When P on Si's site near Si on Ti's site in titanium monosilicide (Pnma) is calculated with GGA-PBEsol (remark: not checked against measurements), the formation energy relative to that of off-center P on Ti's site is -0.18 eV.